Simulation summary

Formula, Symmetry, System, Theory, Remark, Result
Ge-Si bond breaking by H2O in the water-solvated Ge(SiH3)(OH)2-SiH3 cluster model of SiGe, -, "cluster-continuum, 1 added explicit waters, pure H2O, direct pathway without adduct intermediate", ωB97M-V/SMD//B3LYP-D4, this method missed its lab check; the change with temperature is unreliable; ωB97M-V's barriers for Ge and SiGe are far above those from measured etch rates, Δ‡G at 80 °C (greatest increase from the reactants or any preceding local minimum) 173.6 kJ/mol; log10 of the per-bond transition state theory rate in s⁻¹ at 80 °C in pure H2O -12.8; Δ‡G at 160 °C (greatest increase from the reactants or any preceding local minimum) 184.4 kJ/mol; log10 of the per-bond transition state theory rate in s⁻¹ at 160 °C in pure H2O -9.3
tungstenite (WS2), P63/mmc, "chlorine–hydrogen complex (Cl_S–H_i), 2H polytype, at the measured lattice, charge 0, Cs symmetry, local vibrational mode: the highest of 6, mainly a stretch of W-H", RPBE, -, vibrational frequency in the harmonic approximation 2267 1/cm
zircon-type HfSiO4, -, "fluorine–silicon complex (F_O–Si_Hf), charge +2, spin 1/2, about C1 symmetry, nucleus: Si with 5 O at 1.69 to 1.93 Å and 1 Si at 2.52 Å, part of the defect, 3.15 Å from the atom with the most spin", DD-PBE0 on HSE06 geometries, -, net spin within the atom's Voronoi cell -0.002 electrons
"CO2 on θ-CuAl2(101), Al/Cu termination", -, -, rev-vdW-DF2, -, change in zero-point vibrational energy (ZPVE) upon adsorption -0.01 eV; Bader charge on the adsorbate (net) -1.83 e; ΔΦ_ads at an area of 1.41 nm² per adsorbate 0.08 eV; highest harmonic vibrational frequency of the adsorbate 1293 1/cm